{"formula": "Sn2GeSi", "sg": "P-4m2, no. 115", "xc": "PBEsol on HSE06 bands + SOC", "300 K electron mobility averaged over x, y and z [cm²/Vs]": 14080, "electron mobility (⊥ c, 300 K) [cm²/Vs]": 13300, "electron mobility along the c axis at 300 K [cm²/Vs]": 15630, "electron mobility (strain-plane average, 300 K) [cm²/Vs]": 13300, "μe at 300 K (⊥ strained plane) [cm²/Vs]": 15630}
{"formula": "Sr2AlNbO6 (strontium aluminum niobate)", "sg": "I4/m, no. 87", "xc": "SCAN", "remark": "doubtful", "formation energy [eV atom⁻¹]": -3.39}